Calculated properties

compound; case; method; remark; ΔΔE_TS (covered − clean, each vs. gas phase) [eV]
the reaction H2* → 2 H* on Mo(321) precovered with 16.2 Si per nm²; 1.11 nm² cell; optB88-vdW//rev-vdW-DF2; "the same calculation in rev-vdW-DF2 missed its lab check on clean surfaces' barriers; it binds differently on the clean surface"; 1.01
CCHCHCHCO(a) → CCHCHCHC(a) + O(a) on the Rh(111) surface with a preadsorbed oxygen density of 7.9 atoms/nm²; 1.01 nm² cell; rev-vdW-DF2; "this method missed its lab check on clean surfaces' barriers; the barrier may be too high, as the path starts above the reactants' lowest state; the layer rearranges into a higher form than its reference, and a lower one may exist; the search may have missed a lower arrangement of the layer"; 2.60
bond scission step Ni(CH2CHCH2)* → Ni(CH2CHCH)* + H* on the Al/Ni-terminated (110) facet of NiAl decorated with Al adatoms at 12.8 nm⁻²; 0.94 nm² cell; rev-vdW-DF2; "this method missed its lab check on clean surfaces' barriers; the barrier may be too high, as the path starts above the reactants' lowest state; the surface itself rearranges; the barrier may be too low, as DFT didn't follow the whole path; it binds differently on the clean surface"; -0.78
reaction Ru(PhEt)(chd)* + O* → Ru(chd)* + cyclo[C(CH2CH3)(O)CHCHCHCHCH]* on Ru(0001) precovered with 7.5 O per nm²; 1.59 nm² cell, PhEt: ethylbenzene, chd: 1,3-cyclohexadiene; RPBE//rev-vdW-DF2; "the clean surface's value is doubtful; only an estimate, as no saddle converged; the clean surface's cell may differ in width; it binds differently on the clean surface"; 1.29